First-principles data

We ran r²SCAN+rVV10 on the CsPrCuTe3 (152) surface [Cmcm] and found that its surface energy is 0.4 J/m².

When La3Sb2S [P-3m1] is calculated with r²SCAN+rVV10, the volume is 32 Å³ per atom.